Nb4WRe2Ru (space group I4/mmm) by r²SCAN => mass per unit volume 13.14 g/cm3, ΔE vs. competing phases -2 meV atom⁻¹, energy of cohesion 7.17 eV per atom, DOS(EF) 0.30 per eV per atom
NaLiZn2P2 (space group P63mc) by r²SCAN+rVV10 => mass per unit volume 3.32 g/cm3, ΔE vs. competing phases 62 meV atom⁻¹, energy of cohesion 2.73 eV per atom
Tl4(OH)Cl3 (space group P1) by r²SCAN => mass per unit volume 6.34 g/cm3, ΔE vs. competing phases 10 meV atom⁻¹, energy of cohesion 2.99 eV per atom
MgAg4Cd3 intermetallic (space group R-3m, #166) by GGA-PBEsol => mass per unit volume 9.11 g/cm3, DOS(EF) 0.26 per eV per atom
cadmium hydroxide (space group P-3m1, #164) by r²SCAN+D4 => mass per unit volume 4.97 g/cm3, ΔE vs. competing phases -24 meV atom⁻¹; vs measured: density = 4.8 g/cm³ (298 K)
K2LiAuS2 (space group Cccm) by r²SCAN+rVV10 => mass per unit volume 3.87 g/cm3, ΔE vs. competing phases 17 meV atom⁻¹, energy of cohesion 3.37 eV per atom
scandium ruthenium antimonide ScRu2Sb (space group Fm-3m, #225) by r²SCAN => mass per unit volume 9.59 g/cm3, ΔE vs. competing phases -97 meV atom⁻¹, energy of cohesion 5.45 eV per atom, DOS(EF) 0.04 per eV per atom
MgPdAl2 (space group Fm-3m) by r²SCAN => mass per unit volume 4.91 g/cm3, ΔE vs. competing phases 233 meV atom⁻¹, energy of cohesion 3.56 eV per atom, DOS(EF) 0.43 per eV per atom
B2SSe (space group P6_3mc, #186) by r²SCAN => mass per unit volume 3.47 g/cm3, energy of cohesion 4.78 eV per atom
magnesium platinum tin germanide Mg3Pt3Sn2Ge (space group Imm2, #44) by r²SCAN => mass per unit volume 8.93 g/cm3, ΔE vs. competing phases 17 meV atom⁻¹, energy of cohesion 4.30 eV per atom, DOS(EF) 0.42 per eV per atom
AsCuP2Si2 (space group Cc, #9) by r²SCAN+rVV10 => mass per unit volume 3.83 g/cm3, ΔE vs. competing phases -3 meV atom⁻¹, energy of cohesion 4.20 eV per atom
Ge3SnTe4 (space group R3m, #160) by r²SCAN+rVV10 => mass per unit volume 6.10 g/cm3, energy of cohesion 3.29 eV per atom
CaPdBi (space group F-43m) by r²SCAN => mass per unit volume 7.67 g/cm3, ΔE vs. competing phases 41 meV atom⁻¹, energy of cohesion 3.60 eV per atom, DOS(EF) 0.72 per eV per atom
omeiite (OsAs2) (space group Pnnm) by r²SCAN => mass per unit volume 11.04 g/cm3, ΔE vs. competing phases -184 meV atom⁻¹, energy of cohesion 4.90 eV per atom; vs measured: density = 11.191 g/cm³ (loellingite)
Ba3BiN (space group P63/mmc) by r²SCAN+rVV10 => mass per unit volume 6.30 g/cm3, ΔE vs. competing phases -159 meV atom⁻¹, energy of cohesion 3.89 eV per atom
samarium bismuth vanadium oxide SmBiV2O8 (space group I-4m2, #119) by r²SCAN => mass per unit volume 5.75 g/cm3, ΔE vs. competing phases 1 meV atom⁻¹
Cs3Ag3As2 (space group R-3m) by r²SCAN+rVV10 => mass per unit volume 5.63 g/cm3, ΔE vs. competing phases -41 meV atom⁻¹, energy of cohesion 2.69 eV per atom
cobalt triphosphide (space group Im-3, #204) by r²SCAN => mass per unit volume 4.44 g/cm3, ΔE vs. competing phases -122 meV atom⁻¹, energy of cohesion 4.23 eV per atom; vs measured: density = 4.41 g/cm³ (skutterudite, 298 K, X-ray density)
scandium sulfide Sc4S5 (space group I4/m, #87) by r²SCAN => mass per unit volume 3.24 g/cm3, ΔE vs. competing phases 11 meV atom⁻¹, energy of cohesion 5.63 eV per atom, DOS(EF) 0.38 per eV per atom
strontium squarate (space group P4/m, #83) by r²SCAN => mass per unit volume 2.79 g/cm3, ΔE vs. competing phases 399 meV atom⁻¹, energy of cohesion 6.04 eV per atom
As2O3Te2Cl8 (space group P-3) by r²SCAN+rVV10 => mass per unit volume 2.96 g/cm3, ΔE vs. competing phases 38 meV atom⁻¹, energy of cohesion 2.95 eV per atom
RuIr intermetallic (space group P-6m2, #187) by r²SCAN => mass per unit volume 17.58 g/cm3, ΔE vs. competing phases 21 meV atom⁻¹, energy of cohesion 6.74 eV per atom, DOS(EF) 0.88 per eV per atom
zirconium ruthenium hydride ZrRuH3 (space group Pm-3m, #221) by r²SCAN => mass per unit volume 7.40 g/cm3, ΔE vs. competing phases 222 meV atom⁻¹, energy of cohesion 4.03 eV per atom, DOS(EF) 0.71 per eV per atom
titanium niobium germanide TiNb2Ge2 (space group Cmmm, #65) by r²SCAN => mass per unit volume 7.65 g/cm3, ΔE vs. competing phases 17 meV atom⁻¹, energy of cohesion 5.65 eV per atom, DOS(EF) 0.32 per eV per atom
CdBrCl (space group Pnma) by r²SCAN => mass per unit volume 4.45 g/cm3, ΔE vs. competing phases 23 meV atom⁻¹, energy of cohesion 2.43 eV per atom
Li2Rh intermetallic (space group P-3m1, #164) by GGA-PBE => mass per unit volume 4.67 g/cm3, ΔE vs. competing phases 106 meV atom⁻¹, energy of cohesion 3.00 eV per atom, DOS(EF) 0.75 per eV per atom
WOsAl intermetallic (space group P4/nmm, #129) by r²SCAN => mass per unit volume 15.16 g/cm3, ΔE vs. competing phases 173 meV atom⁻¹, energy of cohesion 6.73 eV per atom, DOS(EF) 0.39 per eV per atom
titanium nitride iodide (space group P4_2/nmc, #137) by r²SCAN+D4 => mass per unit volume 4.94 g/cm3
cesium hexafluorohafnate (space group P-3m1, #164) by r²SCAN+rVV10 => mass per unit volume 5.48 g/cm3, ΔE vs. competing phases -40 meV atom⁻¹, energy of cohesion 5.27 eV per atom
Ge2TeCl2 (space group P-3m1) by r²SCAN+rVV10 => mass per unit volume 4.41 g/cm3, ΔE vs. competing phases 123 meV atom⁻¹, energy of cohesion 3.13 eV per atom
mercury lead phosphide HgPb2P2 (space group P-3m1, #164) by r²SCAN => mass per unit volume 7.13 g/cm3, ΔE vs. competing phases 61 meV atom⁻¹, energy of cohesion 2.55 eV per atom
F2OTe (space group P2_1, #4) by r²SCAN => mass per unit volume 4.91 g/cm3, ΔE vs. competing phases -10 meV atom⁻¹, energy of cohesion 3.54 eV per atom